## t-zirconium oxide
DFT (PBEsol) results
length of lattice vector a: 3.587 Å
unit-cell edge length c: 5.176 Å
volumetric mass density: 6.145 g/cm³
mean nearest-neighbour (NN) spacing: 2.077 Å
measured: a = 5.11 Å (tetragonal, face-centred fluorite-type cell), density 6.1 g/cm³ (tetragonal, high-temperature form)

## thiospinel Ni2CuS4
DFT (PBE) results
volumetric mass density: 4.647 g/cm³
mean nearest-neighbour (NN) spacing: 2.280 Å
length of lattice vector a: 9.597 Å
mean bond length between the Ni site and its 6 nearest neighbours: 2.291 Å
measured: density 4.76 g/cm³ (fletcherite), a = 9.52 Å (fletcherite)